AgAuSe (Fddd) / r2SCAN+D4 (remark: with spin-orbit coupling) / E$_{hull}$ (compound itself excluded from the hull) 63 meV per atom
Lu$_{2}$O$_{2}$(O$_{2}$) (C2/m, #12) / HSE06 / theoretical lowest direct bandgap 5.96 eV
Ga2GeO5 (C2/m) / r2SCAN, for its lowest face / γ$_{s}$ 0.42 J m⁻² / ionisation potential (IP) of the facet 7.40 eV
NaSbSe$_{2}$ (C2/c, #15) / r2SCAN+rVV10 / average volume per atom 26.4 Å³ per atom